{"compound": "Sc5Pt3", "space_group": "#193", "method": "r²SCAN", "average volume per atom [Å3/atom]": 19.4}
{"compound": "scheelite-type BaMoO4", "method": "r²SCAN", "EST (hole) [eV]": 0.67, "depth of the in-gap state of the self-trapped hole [eV]": 2.07}
{"compound": "KMnSiO2F4", "space_group": "#2", "method": "r2SCAN+U", "incompressibility [GPa]": 28}
{"compound": "PbMg31Zn8O40", "space_group": "#87", "method": "r²SCAN", "shear modulus [GPa]": 111, "elastic modulus (E) [GPa]": 272}